CaZn3SeTe3 in R3m, +0.8% biaxial strain in the (0001) plane / GGA-PBEsol (remark: without LO-TO splitting) / highest phonon wavenumber at q = 0 (without LO–TO splitting): 227 cm-1
Ca2InCuP2 in P-6m2, on the lattice of Ca2AuCuP2 / GGA-PBEsol (remark: without LO-TO splitting) / highest phonon wavenumber at q = 0 (without LO–TO splitting): 396 cm-1
ZnHg₂Cd₂S₅ in R3m, +1.5% isotropic strain within the (0001) plane / GGA-PBEsol (remark: without LO-TO splitting) / highest phonon wavenumber at q = 0 (without LO–TO splitting): 315 cm-1
Sc3Tl2InS6 in C2/m / GGA-PBEsol (remark: without LO-TO splitting) / highest phonon wavenumber at q = 0 (without LO–TO splitting): 312 cm-1